Calculated properties

Q: What does ωB97M-V/SMD//B3LYP-D4 with no outer waters give for aqueous [SnI(H2O)5]⁺ (pentagonal pyramidal, singlet) (remark: a structure keeps a stray imaginary mode)?
A: The partial charge on Sn from IAO population analysis is 0.97 e, the net charge on the I ligand from IAO population analysis is -0.48 e, the ⟨q_IAO⟩ of the H₂O ligands is 0.10 e and the highest IAO charge on any H atom is 0.426 e.